Task: estimate the transition-state theory on rev-vdW-DF2//r2SCAN+rVV10 result for HfCl4 adsorbed on a full inhibitor layer of diethyl sulfide (bound by Et2S → C2H5S* + C2H5*; 2.5 per nm²), less one molecule per cell, on clean Ru(0001) surface (1.57 nm² cell, gas at 10 Pa) (remark: not checked against measurements; with estimated vibrations).
Answer: log10 of the equilibrium fractional coverage by the intact molecule at 250 °C, ignoring reactions 0.0

Q: What does transition-state theory on rev-vdW-DF2//r2SCAN+rVV10 give for bis(ethylcyclopentadienyl)ruthenium adsorbed on a full inhibitor layer of (diethylamino)trimethylsilane (bound by SiMe3(NEt2) + H* → SiC3H9* + C4H11N; 0.7 per nm²) on SiOCH, modeled as methylated amorphous SiO₂ with 2.8 Si-CH₃ and 1.4 OH per nm² (1.45 nm² cell, gas at 10 Pa) (remark: not checked against measurements; one patch of a glass that a learned potential made; the slab may have a lower form; with estimated vibrations)?
A: The log10 of the equilibrium fractional coverage by the intact molecule at 250 °C, ignoring reactions is -8.3.

Task: estimate the transition-state theory on HSE06-D3(BJ)//r2SCAN+rVV10 result for bis(ethylcyclopentadienyl)ruthenium adsorbed on a full inhibitor layer of methanesulfonic acid (bound by MeSO3H + NH2* → CH3SO3* + NH3; 3.4 per nm²) on amorphous Si₃N₄ with 4.3 NH₂ and 4.3 NH per 100 Å² of surface (1.16 nm² cell, gas at 10 Pa) (remark: not checked against measurements; one patch of a glass that a learned potential made; the slab has a lower form; with estimated vibrations).
Answer: log10 of the equilibrium fractional coverage by the intact molecule at 250 °C, ignoring reactions -7.1

Q: What does transition-state theory on optB88-vdW//r2SCAN+rVV10 give for tricarbonyl(trimethylenemethane)ruthenium adsorbed on a full inhibitor layer of butanal (bound by butanal → C4H7O* + ½ H2; 4.0 per nm²), less one molecule per cell, on clean W(110) surface (1.48 nm² cell, gas at 10 Pa) (remark: not checked against measurements; it binds more strongly between the inhibitors; with estimated vibrations)?
A: The log10 of the equilibrium fractional coverage by the intact molecule at 250 °C, ignoring reactions is -5.0.

Task: estimate the transition-state theory on ωB97M-V//r2SCAN+rVV10 result for H2 adsorbed on amorphous Al2O3 with 7.2 OH per nm², carrying the product of Mo(cht)(CO)3 → Mo(cht)(CO)2* + CO (1.11 nm² cell, gas at 10 Pa) (remark: not checked against measurements; one patch of a glass that a learned potential made; the slab has a lower form).
Answer: log10 of the equilibrium fractional coverage by the intact molecule at 250 °C, ignoring reactions -7.5

Task: estimate the transition-state theory on r2SCAN+rVV10 result for bis(ethylcyclopentadienyl)ruthenium adsorbed on a full inhibitor layer of acetic acid (bound by AcOH → C2H3O2* + ½ H2; 5.6 per nm²) on clean TiN(100) (1.78 nm² cell, gas at 10 Pa) (remark: not checked against measurements; with estimated vibrations).
Answer: log10 of the equilibrium fractional coverage by the intact molecule at 250 °C, ignoring reactions -9.2

Task: estimate the transition-state theory on ωB97M-V//r2SCAN+rVV10 result for H2 adsorbed on hydroxylated monoclinic ZrO2(-111), with 4.5 bridging OH per nm², carrying the product of O-H* + RuCp2 → O-Ru(C5H5)* + CpH (1.33 nm² cell, gas at 10 Pa) (remark: not checked against measurements; the precursor's own reaction is doubtful).
Answer: log10 of the equilibrium fractional coverage by the intact molecule at 250 °C, ignoring reactions -8.2

Task: estimate the transition-state theory on r2SCAN+rVV10 result for HfCl4 adsorbed on a full inhibitor layer of aniline (bound by aniline + OH* → C6H6N* + H2O; 2.7 per nm²) on amorphous MoO₃, OH coverage 4.1 nm⁻² (native MoOx model) (1.46 nm² cell, gas at 10 Pa) (remark: not checked against measurements; one patch of a glass that a learned potential made; with estimated vibrations).
Answer: log10 of the equilibrium fractional coverage by the intact molecule at 250 °C, ignoring reactions -2.2